Calculated properties

amorphous 1:3:2 indium-gallium-zinc oxide, Ga atom (bonded to 5 O; 3.51 Å from the defect) at an O vacancy (charge +2; the missing O was bonded to 2 In and 1 Zn; nearest metals In at 2.2 Å, In at 2.5 Å, Zn at 2.7 Å, Ga at 3.4 Å and Ga at 3.5 Å) by r²SCAN (remark: not checked against measurements; a learned potential made the glass; includes a lasting rearrangement of the glass; without the cell's charged background, about 0.2 eV higher per unit of positive charge; with the core hole its sign may differ) → Ga 1s XPS binding energy shift (initial-state approximation) referenced to the mean of all Ga sites in the defect-free film 0.34 eV, Ga 1s binding energy shift without final-state effects, relative to the same atom in the absence of the defect 0.45 eV
a-InGaZnO<sub>4</sub> model prepared by cooling at 3 K/ps, Ga atom (bonded to 5 O; to 6 O without the defect; 2.27 Å from the defect) at an O vacancy (charge +2; the missing O was bonded to 2 In and 2 Ga; nearest metals Ga at 2.0 Å, Ga at 2.3 Å, In at 2.5 Å, In at 2.5 Å and Ga at 3.0 Å) by r²SCAN (remark: not checked against measurements; a learned potential made the glass; without the cell's charged background, about 0.2 eV higher per unit of positive charge; with the core hole its sign may differ) → Ga 1s XPS binding energy shift (initial-state approximation) referenced to the mean of all Ga sites in the defect-free film 0.52 eV, Ga 1s binding energy shift without final-state effects, relative to the same atom in the absence of the defect 0.30 eV
amorphous 1:2:1 indium-gallium-zinc oxide, Ga atom (with a share of the trapped electrons; neighbours O at 1.87, 1.87 and 1.91 Å; nearest metal In at 2.67 Å; 1.76 Å from the defect) at an O vacancy (charge 0; the missing O was bonded to 1 In, 2 Ga and 1 Zn; nearest metals In at 1.4 Å, Ga at 1.8 Å, Zn at 2.5 Å, Ga at 2.5 Å and Ga at 3.5 Å) by r²SCAN (remark: not checked against measurements; a learned potential made the glass; with the core hole its sign may differ) → Ga 1s XPS binding energy shift (initial-state approximation) referenced to the mean of all Ga sites in the defect-free film 0.12 eV, Ga 1s binding energy shift without final-state effects, relative to the same atom in the absence of the defect 0.21 eV
Ga<sub>2</sub>O<sub>3</sub> in the amorphous state, Ga atom (bonded to 4 O; 2.48 Å from the defect) at interstitial H (charge +1; as a hydroxyl; nearest metals Ga at 2.5 Å, Ga at 2.6 Å, Ga at 2.9 Å, Ga at 3.0 Å and Ga at 3.3 Å) by r²SCAN (remark: not checked against measurements; a learned potential made the glass; without the cell's charged background, about 0.2 eV higher per unit of positive charge; with the core hole its sign may differ) → Ga 1s XPS binding energy shift (initial-state approximation) referenced to the mean of all Ga sites in the defect-free film 0.10 eV, Ga 1s binding energy shift without final-state effects, relative to the same atom in the absence of the defect 0.46 eV
non-crystalline Ga-Zn oxide of metal composition Ga:Zn = 1:5, Ga atom (bonded to 4 O; 3.91 Å from the defect) at interstitial H (charge -1; as a hydroxyl; nearest metals Zn at 2.5 Å, Zn at 2.6 Å, Zn at 2.7 Å, Zn at 3.0 Å and Zn at 3.0 Å) by r²SCAN (remark: not checked against measurements; a learned potential made the glass; it may ionize in a larger cell; metals trap two of the electrons, and in HSE06 such forms are almost never as stable as charge +1; without the cell's charged background, about 0.2 eV higher per unit of positive charge; with the core hole its sign may differ) → Ga 1s XPS binding energy shift (initial-state approximation) referenced to the mean of all Ga sites in the defect-free film -0.54 eV, Ga 1s binding energy shift without final-state effects, relative to the same atom in the absence of the defect -0.11 eV
non-crystalline In-Ga oxide of metal composition In:Ga = 2:1, Ga atom (bonded to 4 O; 3.95 Å from the defect) at interstitial H (charge -1; as a hydroxyl; nearest metals Ga at 2.4 Å, In at 2.7 Å, In at 2.8 Å, In at 2.8 Å and In at 3.2 Å) by r²SCAN (remark: not checked against measurements; a learned potential made the glass; it may ionize in a larger cell; metals trap two of the electrons, and in HSE06 such forms are almost never as stable as charge +1; without the cell's charged background, about 0.2 eV higher per unit of positive charge; with the core hole its sign may differ) → Ga 1s XPS binding energy shift (initial-state approximation) referenced to the mean of all Ga sites in the defect-free film -0.21 eV, Ga 1s binding energy shift without final-state effects, relative to the same atom in the absence of the defect 0.07 eV
amorphous 1:1:4 indium-gallium-zinc oxide, Ga atom (bonded to 4 O; 2.48 Å from the defect) at interstitial H (charge +1; as a hydroxyl; nearest metals Zn at 2.3 Å, Ga at 2.5 Å, Zn at 2.5 Å, In at 2.6 Å and Zn at 2.9 Å) by r²SCAN (remark: not checked against measurements; a learned potential made the glass; includes a lasting rearrangement of the glass; without the cell's charged background, about 0.2 eV higher per unit of positive charge; with the core hole its sign may differ) → Ga 1s XPS binding energy shift (initial-state approximation) referenced to the mean of all Ga sites in the defect-free film 0.17 eV, Ga 1s binding energy shift without final-state effects, relative to the same atom in the absence of the defect 0.14 eV
non-crystalline Ga-Zn oxide of metal composition Ga:Zn = 2:1, Ga atom (neighbours O at 1.83, 1.84 and 1.88 Å; H at 1.56 Å; nearest metal Ga at 2.96 Å; 1.56 Å from the defect) at interstitial H (charge -1; as H on metal; nearest metals Ga at 1.6 Å, Ga at 2.1 Å, Ga at 2.9 Å, Zn at 3.1 Å and Zn at 3.2 Å) by r²SCAN (remark: not checked against measurements; a learned potential made the glass; usually not the lowest form at this charge; includes a lasting rearrangement of the glass; without the cell's charged background, about 0.2 eV higher per unit of positive charge; with the core hole its sign may differ) → Ga 1s XPS binding energy shift (initial-state approximation) referenced to the mean of all Ga sites in the defect-free film -0.26 eV, Ga 1s binding energy shift without final-state effects, relative to the same atom in the absence of the defect -0.31 eV